{"formula": "Au9Ag2Ba", "sg": "R-3m", "xc": "DFT (r2SCAN)", "D(EF) [per eV per atom]": 0.27}
{"formula": "Pd13Te2", "sg": "P-1", "xc": "DFT (r2SCAN)", "D(EF) [per eV per atom]": 0.66}
{"formula": "ordered Zn2Ga0.5Al0.5", "sg": "Pmmm", "xc": "DFT (r2SCAN)", "D(EF) [per eV per atom]": 0.27}
{"formula": "AlInSc3", "sg": "Cmcm", "xc": "DFT (r2SCAN)", "D(EF) [per eV per atom]": 0.68}